Simulation summary

Calculations on Mn2N (C2/m) with r²SCAN yield a real dielectric function ε1(633 nm) of 7.4 and an Im(ε) at 633 nm of 20.
With r²SCAN, we obtain for Al10CaRh2 (No. 63) a real dielectric function ε1(633 nm) of 2.4 and an Im(ε) at 633 nm of 38.
With r²SCAN, we obtain for Rh6TaW (No. 123) a real dielectric function ε1(633 nm) of 9.9 and an Im(ε) at 633 nm of 44.
Calculations on Bi4Pd8S (No. 25) with r²SCAN yield a real dielectric function ε1(633 nm) of -6.2 and an Im(ε) at 633 nm of 21.
With r²SCAN, we obtain for Ca4In3Sn (P4/mmm) a real dielectric function ε1(633 nm) of -11 and an Im(ε) at 633 nm of 9.5.
With r²SCAN, we obtain for Cu8Ga3 (No. 12) a real dielectric function ε1(633 nm) of -13 and an Im(ε) at 633 nm of 11.
With r²SCAN, we obtain for CrRh5Pd2 (I4/mmm) a real dielectric function ε1(633 nm) of -26 and an Im(ε) at 633 nm of 35.
With r²SCAN, we obtain for BaGe6Rh3 (No. 63) a real dielectric function ε1(633 nm) of 5.4 and an Im(ε) at 633 nm of 16.
Calculations on CaTa2Al4 (I4/mmm) with r²SCAN yield a real dielectric function ε1(633 nm) of 2.5 and an Im(ε) at 633 nm of 16.
With r²SCAN, we obtain for GaNb2Ta (No. 123) a real dielectric function ε1(633 nm) of -3.2 and an Im(ε) at 633 nm of 29.
Calculations on Sr2InGa4Al3 (P-4m2) with r²SCAN yield a real dielectric function ε1(633 nm) of 4.3 and an Im(ε) at 633 nm of 32.
Calculations on CCoInNi2 (No. 123) with r²SCAN yield a real dielectric function ε1(633 nm) of 2.6 and an Im(ε) at 633 nm of 14.
Calculations on Al3Nb12Pd (No. 47) with r²SCAN yield a real dielectric function ε1(633 nm) of -8.2 and an Im(ε) at 633 nm of 30.
Calculations on HfSiZr (No. 46) with r²SCAN yield a real dielectric function ε1(633 nm) of 4.3 and an Im(ε) at 633 nm of 19.
Calculations on Pd7Sc3 (No. 12) with r²SCAN yield a real dielectric function ε1(633 nm) of 11 and an Im(ε) at 633 nm of 22.
Calculations on Ca2NZn (No. 63) with r²SCAN yield a real dielectric function ε1(633 nm) of 1.9 and an Im(ε) at 633 nm of 13.
Calculations on Mo5Nb2W5 (No. 12) with r²SCAN yield a real dielectric function ε1(633 nm) of -1.1 and an Im(ε) at 633 nm of 27.
Calculations on Ag5Pd6Zn (No. 65) with r²SCAN yield a real dielectric function ε1(633 nm) of -4.5 and an Im(ε) at 633 nm of 18.
Calculations on La2Al3Sn3 (Pmmm) with r²SCAN yield a real dielectric function ε1(633 nm) of -16 and an Im(ε) at 633 nm of 21.
With r²SCAN, we obtain for Ga4LaPt (No. 63) a real dielectric function ε1(633 nm) of -7.3 and an Im(ε) at 633 nm of 27.
With r²SCAN, we obtain for LaPd2Sn (No. 62) a real dielectric function ε1(633 nm) of -0.88 and an Im(ε) at 633 nm of 21.
With r²SCAN, we obtain for B2GaRu2 (No. 139) a real dielectric function ε1(633 nm) of 16 and an Im(ε) at 633 nm of 8.3.
With r²SCAN, we obtain for HfRhZr4 (No. 12) a real dielectric function ε1(633 nm) of -4.4 and an Im(ε) at 633 nm of 24.
Calculations on YScAl2 (Fm-3m) with r²SCAN yield a real dielectric function ε1(633 nm) of 1.3 and an Im(ε) at 633 nm of 31.